Simulation summary

1. hexagonal La2O3 (P-3m1), Al on La's site next to N on O's site, charge 0, spin 1/2, on the O site with 6 La at a mean 2.73 Å, about Cs symmetry, nucleus: La with 6 O at 2.36 to 2.85 Å and 1 N at 2.75 Å, 2.75 Å from the atom with the most spin, mean of 2 alike: PBEsol on HSE06 geometries (remark: this charge is never the stable one; the isotropic part lacks core polarization) isotropic part of the ¹³⁹La hyperfine tensor -13.6 MHz, anisotropic HF constant b of ¹³⁹La (defined by A∥ = a + 2b) -1.33 MHz